Simulation summary

1. cubic cesium thallium bismuth chloride (Cs2TlBiCl6) (Fm-3m): a fit to the RPA's screening (on r2SCAN's bands) range-separation parameter μ 1.12 Å⁻¹